Task: estimate the PBEsol result for MgCdZr2Ni4In2 [Amm2] (remark: doubtful: the cell and its end members may not have kept one structure).
Answer: ΔH_mix relative to MgZrNi2In (Cmmm) and CdZrNi2In (Cmmm) -1.105 meV/atom